Calculated properties

## BaZn$_{2}$O$_{3}$ (Immm), (001)-oriented surface, top layer Zn, then O, from the bulk band edges
HSE06 hybrid DFT results
electron affinity: 2.2 eV

## Sc$_{7}$Cl$_{12}$ (R3), (11$\bar{2}$0)-oriented surface, top layer Cl, then Cl and Cl, from the bulk band edges
HSE06 hybrid DFT results
electron affinity: 3.3 eV

## spinel MgRh2O4 (Fd-3m), (100) surface, ending in half a plane of Mg over 2 O, from the bulk band edges
r2SCAN meta-GGA results
electron affinity: 3.0 eV

## Mg3ReH7 (P63/mmc), (10-10) surface, ending in Mg2H3 over 4 H, from the bulk band edges
HSE06 hybrid DFT results
electron affinity: 1.1 eV

## TiOBr (Pmmn), (001)-oriented surface, top layer Br, then Ti, from the bulk band edges
r²SCAN+U+rVV10 results
electron affinity: 4.6 eV

## botallackite (Cu$_{2}$(OH)$_{3}$Cl), (121)-oriented surface, top layer 3 O, then H$_{3}$Cl, from the bulk band edges
HSE06 hybrid DFT results
electron affinity: 3.5 eV

## Ca$_{5}$Nb$_{4}$O$_{15}$ (P$\bar{3}$m1), (0001)-oriented surface, top layer Ca, then 3 O, from the bulk band edges
r2SCAN meta-GGA results
electron affinity: 3.2 eV

## Sr$_{3}$Si$_{4}$P$_{6}$ (P2$_{1}$/m), (10$\bar{1}$)-oriented surface, top layer SrSi, then 2 P, from the bulk band edges
r2SCAN meta-GGA results
electron affinity: 2.2 eV

## BaMg2Sb2 (P-3m1), (0001) surface, ending in Mg over Sb, from the bulk band edges
HSE06 hybrid DFT results
electron affinity: 2.9 eV

## Ba$_{4}$Sn$_{3}$O$_{10}$ (Cmce), (001)-oriented surface, top layer half a layer of O, then O, from the bulk band edges
r2SCAN meta-GGA results
electron affinity: 2.7 eV

## Tl$_{3}$PS$_{4}$ (Pnma), (011)-oriented surface, top layer S, then Tl, from the bulk band edges
HSE06 hybrid DFT results
electron affinity: 3.1 eV

## La$_{2}$Zn$_{2}$O$_{5}$ (Pnma), (001)-oriented surface, top layer 2 O, then 2 O, O and Zn, from the bulk band edges
r2SCAN meta-GGA results
electron affinity: 2.1 eV